Simulation summary

| Crystal | Case | Method | Remark | Binding energy (positive if bound) relative to interstitial H 9.1 Å into the In0.5Ga0.5As (Fermi level at the CBM of In0.5Ga0.5As) [eV] |
|---|---|---|---|---|
| a Ga vacancy with added H near the interface of Al2O3 on As-terminated In0.5Ga0.5As(001) | 5.4 Å into the In0.5Ga0.5As from interface 1, the upper As-terminated (001) face of In0.5Ga0.5As against Al2O3 | HSE06 | one site in one model; the defect moves or rebonds away from this site; not checked against measurements | 1.67 |